Calculated properties

oxygen vacancy with an added fluorine atom near the interface of monoclinic HfO2(001) deposited on amorphous SiO2, distance from interface 1 into the amorphous SiO2: 6.2 Å by HSE06 hybrid DFT (remark: one site in one model; not checked against measurements) => binding energy (positive if bound) relative to interstitial F 4.7 Å into the amorphous SiO2 (Fermi level at the CBM of monoclinic HfO2) -0.28 eV